Computed values

compound & symmetry & system & method & remark & result \\
\hline
W2SeTe3 & Pm & neutral W vacancy defect (site 3 of 4), 24-atom simulation cell, with respect to the elemental phases & PET-OMat-S (machine-learned potential) & doubtful: it includes the strain energy of another functional's geometry & defect formation energy 1.5 eV \\
FePtNi6 & Fm-3m & - & LDA (VWN) & - & density of states within about 0.4 eV of the Fermi level 1.211 states/eV per atom; spin polarisation near the Fermi level -52.45 %; largest spin moment on one atom 2.935 μB \\
LaY3P4 & I4/mmm & neutral Y vacancy defect (site 2 of 2), 32-site supercell & PBE & - & density of states within about 0.4 eV of the Fermi level 0.340 states/eV per atom \\
GeSi2O6 & C2 & Ga atom occupying a Ge lattice site, 1 out of 4 & LDA & - & substitution energy 2.2 eV \\
(0001) hexagonal GeO2 surface & - & 5.7-Å-thick slab & PBEsol & - & surface energy 1.8 J/m2 \\
SnSb2Te4 & R-3m & free-standing 2D crystal, 1-layer slab & LDA & - & electron affinity 4.4 eV \\
Ba2HfZrO6 & P4/mmm & neutral Hf vacancy, 40-atom cell & PBEsol & - & mean outward shift of the defect site's first shell of neighbours 0.110 Å; largest shift of a host atom 0.167 Å \\
Suzuki-type Li6MgCl8 & Fm-3m & neutral Cl vacancy (5-fold site), 30-atom cell & HSE03 & - & calculated widest gap near the Fermi level 4.088 eV; calculated gap between filled and empty levels 0.912 eV; net spin moment of the cell 1 μB; largest spin moment on one atom 0.056 μB \\
(110) zircon-type HfSiO4 surface & - & 4.7-Å-thick slab & PBE & - & electron affinity 3.9 eV \\
Li3SbSe3 & R-3 & - & WC & doubtful: it includes the strain energy of another functional's geometry & energy of formation -0.9 eV/atom \\
antiperovskite Sc3SnC & - & neutral Sc self-interstitial, 35-site supercell & LAK & - & density of states within about 0.4 eV of the Fermi level 0.511 states/eV per atom \\
InScO3 & R32 & neutral In vacancy defect, 40-atom simulation cell, with respect to the elemental phases & PET-OMat-S (machine-learned potential) & - & defect formation energy 7.7 eV \\